{"formula": "Si-Si oxidation in the Si(OH)3-SiH2OH silicon cluster model by H2O2(aq)", "case": "with 3 more explicit water molecules and 1 mol dm⁻³ etchant, oxidation in more than one step, not the most favourable route found", "xc": "LC-ωPBE-D3(BJ)/SMD//B3LYP-D4", "remark": "this method missed its lab check", "free energy of activation ΔG_act (25 °C, max. rise from reactants or any prior minimum) [kJ mol⁻¹]": 114.9}